Simulation summary

HSE06-D3(BJ)//r2SCAN+rVV10 with a ωB97M-V cluster correction gives the etch step (*O)3TiF + HF(g) + H2O(g) → (*O)2TiF2···*OH + H2O(g) (HF adding across the Ti-O back bond, with H2O as the proton's relay; Ti in place of the reacting Si atom) on SiO₂(101) surface in the α-cristobalite phase with a silanol number of 4.9 OH/nm² (single silanols) (1.63 nm² slab model) (remark: r2SCAN+rVV10 missed its lab check on barriers; a lower adsorbed state, with the proton already passed, may exist) an activation energy Ea with respect to the adsorbed reactant state of 0.26 eV.

HSE06-D3(BJ)//r2SCAN+rVV10 predicts that the etch step CH3Cl(g) → CH3 (on 1 O) + Cl (on 2 In) (CH3Cl breaking its C-Cl bond) on bare (111) surface of cubic bixbyite In₂O₃ (1.78 nm² slab model) (remark: not checked against measurements) has a binding energy of the reactant to the surface (negative if bound) of -0.80 eV and a product energy minus the sum of the isolated reactant energies of -1.94 eV.

r²SCAN gives a-InGaZnO (In:Ga:Zn = 1:2:1) with one O atom replaced by N (oxygen site, original nearest neighbors: Ga 1.85 Å, Zn 1.94 Å, In 2.27 Å) (remark: a learned potential made the glass; not checked against measurements, and a related check on crystals missed; a single hole may be bound too weakly; one site in one model) a charge-state transition level (+/0) under the CBM of 1.42 eV, a charge-state transition level (0/-) under the CBM of 0.29 eV, a charge-state transition level (+/0) referenced to the VBM of 0.21 eV and a charge-state transition level (0/-) referenced to the VBM of 1.35 eV.

ωB97M-V/SMD//B3LYP-D4 gives the aqueous cleavage of the Si-O bond of SiF3-OSi(OH)3 (a cluster model of SiO2) by H2PO4⁻ (3 further explicit waters, etchant at 1 mol/L, associative path) (remark: this method missed its lab check) a complexation free energy at 25 °C (reactant complex minus separated reactants) of -5.6 kJ mol⁻¹, a Gibbs free energy of the first intermediate (adduct) relative to the separated reactants at 25 °C of -30.6 kJ mol⁻¹, a G_rel(TS2) at 25 °C (Si–O bond making, isolated reactants = 0) of -6.7 kJ mol⁻¹, a Gibbs energy ΔG of the 2nd intermediate (addition complex) relative to the infinitely separated reactants at 25 °C of -19.0 kJ mol⁻¹, a Gibbs free energy of the third intermediate (adduct) relative to the separated reactants at 25 °C of -9.1 kJ mol⁻¹ and a Gibbs free energy of the fourth transition state (H transfer) relative to the separated reactants at 25 °C of 3.3 kJ mol⁻¹.

PBEsol on r2SCAN+rVV10 geometries gives As in place of N at the 180° domain wall on (21-30) in wurtzite GaN (an IDB* with a kink every 2½ cells, whose step moves those kinks, charge 0, one defect per 87 Å² of wall) (remark: not checked against measurements) a barrier to the wall stepping through the defect in the more favourable direction of 0.849 eV, an activation energy of the single wall step that crosses the defect, taken in the harder direction of 0.859 eV, an overall activation energy for the domain wall to cross the defect, easier direction of 1.218 eV, a highest overall energy barrier for domain-wall motion past the defect in the harder direction of 1.252 eV and an energy barrier for moving the defect-free domain wall over the same wall area of 1.095 eV.

r2SCAN+rVV10//rev-vdW-DF2 predicts that dissociation of adsorbed AlClI₂ into AlClI* and I* on Al-terminated Al₃Ta(110) (remark: the same calculation in rev-vdW-DF2 missed its lab check) has a forward activation barrier from the adsorbed reactant of 0.44 eV and a transition-state energy referenced to the vapour-phase reactant of -2.24 eV.

ωB97M-V/SMD//B3LYP-D4 with no outer waters predicts that [Al(CH₄N₂O)(H₂O)₅]3+ (solvent: water) (octahedral, singlet, ligand bound by 1 carbonyl O; ligand, in any protonation state: urea) has an E(HOMO) of -10.696 eV, a LUMO level (possibly a diffuse orbital) of 0.225 eV, a continuum solvation energy of -1811.5 kJ mol⁻¹ and a total dipole moment (COM origin) of 6.87 D.

r2SCAN+rVV10 predicts that CF₃COOH on freestanding 1L-MoS₂ (molecular adsorption, coverage 0.72 nm⁻²) has a closest nonbonded contact between adsorbate C and surface S of 3.22 angstrom, a largest adsorption-induced change in C-F bond length of 0.005 angstrom, a largest adsorption-induced change in O-H bond length of 0.003 angstrom and a largest adsorption-induced change in C-O bond length of -0.003 angstrom.